Calculations on the Zr-Al compound Zr2Al (space group I4/mmm) with BEEF-vdW yield a density of states within about 0.2 eV of the Fermi level of 0.862 states/eV per atom, a mean Fermi velocity of 3.591 10⁵ m/s, a Drude plasma energy (mean over directions) of 4.458 eV, a Drude plasma energy (in the basal plane) of 4.801 eV, a Drude plasma energy (along c) of 3.680 eV and a resistivity times mean free path, ρλ (mean over directions) of 11.15 10⁻¹⁶ Ω m².

Calculations on Li2YAlSeS3 (space group Pm) with evGW0@r²SCAN yield a calculated smallest direct gap of 3.236 eV.

Calculations on calcium silver sulfide (CaAg2S2) (space group P-3m1) with PBEsol yield a bulk modulus of 71 GPa.

With r²SCAN+D3(BJ), we obtain for HfSn2Se6 (space group R-3) (+3.6% uniaxial strain along [11-20]) (remark: without LO-TO splitting) a top optical phonon of 232 cm⁻¹.

With r2SCAN, we obtain for the Ca-La-Pd-Ga compound CaLaPdGa (space group F-43m) an energy of formation of -0.62 eV per atom.

Calculations on Ag3SiF7 (space group Cm) with PBEsol yield a mean electron mass of 0.68 electron masses.

With PET-MAD-S 1.6+D3(BJ) (machine-learned potential), we obtain for Zn4S2SeTe (space group Pm) a lowest optical phonon at the zone centre (negative if imaginary) of 50.79 cm⁻¹.

With rev-vdW-DF2, we obtain for Ag2ZnSiSSe3 (space group Cm) (-0.8% (100) biaxial strain) a calculated smallest direct gap of 0.547 eV.

Calculations on YScAl4 (space group F-43m) with PET-OMat-S (machine-learned potential) (remark: without LO-TO splitting) yield a top optical phonon of 418 cm⁻¹.

With r2SCAN, we obtain for K2Cd2STe2 (space group C2/m) a lattice constant a of 14.69 Å, a lattice constant b of 4.556 Å, a lattice constant c of 8.260 Å, a density of 4.173 g/cm³, a mean distance to the nearest neighbour of 2.788 Å and a β of the conventional cell of 121.8 °.

Calculations on In5AlAs2Sb4 (space group P3m1) (+2% (0001) biaxial strain) with r2SCAN yield an energy relative to the unstrained cell of 7.722 meV/atom and a mean in-plane stress, positive in tension of 1.877 GPa.

Calculations on Li2SnGeSe3S (space group Cm) with optB86b-vdW yield a calculated band gap of 1.51 eV.